Computed values

Ga4BP5 (R3m), neutral P vacancy (site 1 of 5), 40-atom cell / DFT (PBEsol) (remark: doubtful: the moment doesn't fit the electron count, so bands are partly filled on this k-mesh) / total spin magnetic moment of the cell 0.778 μ_B / largest atomic spin magnetic moment 0.139 μ_B
chalcopyrite AgGaSe2 (#122), Mo substituting for Ga (Mo_Ga), 1 in 10 / r2SCAN+D3(BJ)-ATM / total spin magnetic moment of the cell 1.009 μ_B / largest atomic spin magnetic moment 0.765 μ_B
hexagonal LiO (#194), Cr substituting for Li (Cr_Li) (site 1 of 2), 1 in 36 / r2SCAN meta-GGA (remark: doubtful) / total spin magnetic moment of the cell 1 μ_B
SrP4 (#14), neutral P monovacancy (V_P) (3-fold site), 30-atom cell / r2SCAN+D3(BJ)-ATM / total spin magnetic moment of the cell 1 μ_B / largest atomic spin magnetic moment 0.229 μ_B
AgAlO2 (P63/mmc), Re substituting for Al, 1 in 8 / r2SCAN meta-GGA (remark: doubtful: the moment doesn't fit the electron count, so bands are partly filled on this k-mesh) / total spin magnetic moment of the cell 2.801 μ_B / largest atomic spin magnetic moment 1.634 μ_B
wurtzite CdSe, C substituting for Se (C_Se), 1 in 18 / r2SCAN+D3(BJ) / total spin magnetic moment of the cell 2 μ_B / largest atomic spin magnetic moment 0.967 μ_B
Mg2HgSe3 (#9), Tl substituting for Hg (Tl_Hg), 1 in 6 / TM (remark: doubtful: the moment doesn't fit the electron count, so bands are partly filled on this k-mesh) / total spin magnetic moment of the cell 0.750 μ_B / largest atomic spin magnetic moment 0.161 μ_B
In3AlAs2Sb2 (#1), neutral In monovacancy (V_In) (site 1 of 3), 32-atom cell / mBEEF (remark: doubtful) / total spin magnetic moment of the cell 0.486 μ_B / largest atomic spin magnetic moment 0.076 μ_B
Mo2S2SeTe, As substituting for S (As_S) (site 2 of 2) in a sheet, 12.5% As / DFT (PBEsol) (remark: doubtful: the moment doesn't fit the electron count, so bands are partly filled on this k-mesh) / total spin magnetic moment of the cell 0.774 μ_B / largest atomic spin magnetic moment 0.079 μ_B
Sr2BN2F (Pnma), In substituting for Sr (9-fold site), 1 in 16 / DD-RSH-CAM / total spin magnetic moment of the cell 1 μ_B / largest atomic spin magnetic moment 0.362 μ_B
Zr2TiGeO8 (C222), Nb substituting for Ti, 1 in 4 / DD-r2SCANH / total spin magnetic moment of the cell 1 μ_B / largest atomic spin magnetic moment 0.735 μ_B
zinc-blende ZnS, As substituting for Zn (As_Zn), 1 in 27 / HLE16 / total spin magnetic moment of the cell 0.994 μ_B / largest atomic spin magnetic moment 0.477 μ_B
BaMgTe2O7 (Ama2), Bi substituting for Te (4-fold site), 1 in 12 / r2SCAN meta-GGA (remark: doubtful: the cell isn't fully relaxed) / total spin magnetic moment of the cell 1 μ_B / largest atomic spin magnetic moment 0.175 μ_B
trirutile-type NiTa2O6, Mg substituting for Ta (Mg_Ta), 1 in 8 / r2SCAN+rVV10 (remark: doubtful: the run may have ended in a false, metastable or unconverged electronic or spin state) / total spin magnetic moment of the cell 7 μ_B / largest atomic spin magnetic moment 1.997 μ_B
MgSnPAs (#24), Ge substituting for As (Ge_As), 1 in 8 / PBEsol+SOC / total spin magnetic moment of the cell 0.924 μ_B / largest atomic spin magnetic moment 0.232 μ_B / maximum absolute m_orb over all atomic sites 0.002 μ_B
TaMnFeSn (#216), neutral Fe-on-Sn antisite defect (Fe_Sn), 32-atom cell / r2SCAN+rVV10 (remark: doubtful: the moment doesn't fit the electron count, so bands are partly filled on this k-mesh) / total spin magnetic moment of the cell 38.96 μ_B / largest atomic spin magnetic moment 3.111 μ_B
Cu2HgSnTe4 (#121), W substituting for Sn (W_Sn), 1 in 4 / BLYP (remark: doubtful: the moment doesn't fit the electron count, so bands are partly filled on this k-mesh) / total spin magnetic moment of the cell 0.660 μ_B / largest atomic spin magnetic moment 0.578 μ_B
Cd2SnO4 (Pbam), Si substituting for Cd, 1 in 8 / r2SCAN meta-GGA (remark: doubtful: the moment doesn't fit the electron count, so bands are partly filled on this k-mesh) / total spin magnetic moment of the cell 0.875 μ_B / largest atomic spin magnetic moment 0.134 μ_B
RbUO3 (rubidium uranium oxide) (Pm-3m), K substituting for Rb, on 1 of 8 sublattice sites / LDA+U / total spin magnetic moment of the cell 8 μ_B / largest atomic spin magnetic moment 0.854 μ_B
MgO (Fm-3m), V substituting for Mg, 1 in 27 / DFT (PBEsol) / total spin magnetic moment of the cell 3 μ_B / largest atomic spin magnetic moment 2.281 μ_B
MnPO4 (#62), Ti substituting for Mn (Ti_Mn), 12.5% Ti / WC (remark: not the ground state) / total spin magnetic moment of the cell 29 μ_B / largest atomic spin magnetic moment 3.976 μ_B
ScInGaN3 (P3m1), Cd substituting for Sc (site 2 of 2), 1 in 6 / r2SCAN+D3(BJ) (remark: doubtful) / total spin magnetic moment of the cell 0.397 μ_B / largest atomic spin magnetic moment 0.092 μ_B
Ba2RuInO6 (#225), Cd substituting for In (Cd_In), 1 in 4 / r2SCAN+rVV10 (remark: not the ground state) / total spin magnetic moment of the cell 11 μ_B / largest atomic spin magnetic moment 1.752 μ_B
WMoSe3Te (#187), As substituting for Se (As_Se) (site 2 of 3), 1 in 18 / HSE06 hybrid DFT (remark: doubtful) / total spin magnetic moment of the cell 0.498 μ_B / largest atomic spin magnetic moment 0.120 μ_B
M-GdNbO4, Br substituting for O (Br_O) (3-fold site), 1 in 16 / DFT (PBEsol) / total spin magnetic moment of the cell 27 μ_B / largest atomic spin magnetic moment 6.859 μ_B
Zn2PBr (#122), neutral interstitial H atom (H_i), 32-atom cell / DFT (PBEsol) / total spin magnetic moment of the cell 0.991 μ_B / largest atomic spin magnetic moment 0.210 μ_B
CsNa2SbSe4 (#121), neutral Cs monovacancy (V_Cs), 32-atom cell / r2SCAN meta-GGA (remark: doubtful: the moment doesn't fit the electron count, so bands are partly filled on this k-mesh) / total spin magnetic moment of the cell 0.836 μ_B / largest atomic spin magnetic moment 0.081 μ_B
ordered Ba0.5Ca0.5As (#187), Si substituting for As (Si_As), 1 in 16 / PBEsol+D3 (remark: doubtful: the moment doesn't fit the electron count, so bands are partly filled on this k-mesh) / total spin magnetic moment of the cell 0.889 μ_B / largest atomic spin magnetic moment 0.348 μ_B
InGaS3 (#169), Ru substituting for In (Ru_In), 1 in 6 / TASK (remark: doubtful: the moment doesn't fit the electron count, so bands are partly filled on this k-mesh) / total spin magnetic moment of the cell 0.876 μ_B / largest atomic spin magnetic moment 0.588 μ_B
Sc2PbZrO6 (#146), Mg substituting for Sc (Mg_Sc) (site 2 of 2), 1 in 8 / optPBE-vdW (remark: doubtful) / total spin magnetic moment of the cell 0.454 μ_B / largest atomic spin magnetic moment 0.026 μ_B
HfSSe (P1), As substituting for Se (site 1 of 5), 1 in 10 / r2SCAN+D3(BJ) (remark: doubtful) / total spin magnetic moment of the cell 0.228 μ_B / largest atomic spin magnetic moment 0.067 μ_B
CoPd2Al3 (#123), Au substituting for Co (Au_Co), 1 in 4 / r2SCAN meta-GGA (remark: doubtful) / total spin magnetic moment of the cell 3.412 μ_B